{"formula": "YAgOS", "sg": "R-3m", "case": "in the YAgOSe lattice", "xc": "DFT (r2SCAN)", "lowest zone-center optical phonon frequency (negative if imaginary) [cm⁻¹]": 63.66}
{"formula": "Hf2GeSiO8", "sg": "C2/m", "xc": "DFT (r2SCAN)", "lowest zone-center optical phonon frequency (negative if imaginary) [cm⁻¹]": 67.14, "average high-frequency dielectric constant": 4.179, "mean long-wavelength refractive index": 2.044}
{"formula": "CaPtAs2O8", "sg": "C2/m", "xc": "DFT (PBEsol)", "lowest zone-center optical phonon frequency (negative if imaginary) [cm⁻¹]": 56.04, "average high-frequency dielectric constant": 4.301, "mean long-wavelength refractive index": 2.074}
{"formula": "YFe2Ga2C", "sg": "P4/mmm", "case": "biaxially strained by +1.5% in the (001) plane", "xc": "DFT (PBEsol)", "lowest zone-center optical phonon frequency (negative if imaginary) [cm⁻¹]": 131.3}